Calculated properties

ScYSe₃ (space group P2₁/m) was studied in optB88-vdW, where its reciprocal of the direction-averaged inverse hole effective mass equals 0.522 m_0.

Within DFT-r2SCAN, GaB₂P₃ (space group P3m1) is found to have a reciprocal of the direction-averaged inverse hole effective mass of 0.278 m_0.

Within DFT-r2SCAN, ordered SrAl₂Te₂.₅Se₁.₅ (space group P1) is found to have a reciprocal of the direction-averaged inverse hole effective mass of 0.655 m_0, a polycrystalline shear modulus in the Voigt-Reuss-Hill approximation of 16.11 GPa, a Hill-averaged Young's modulus of 40.46 GPa, a maximum zone-centre vibrational frequency of the computational cell of 400.1 cm-1, a mixing enthalpy with respect to P4/nbm SrAl₂Te₄ and P4/nbm SrAl₂Se₄ of 18.87 meV/atom and a Poisson's ratio (Hill) of 0.256.

Within vdW-DF2, Na₂CaSbH (space group P4/mmm) (remark: doubtful) is found to have a reciprocal of the direction-averaged inverse hole effective mass of 0.479 m_0.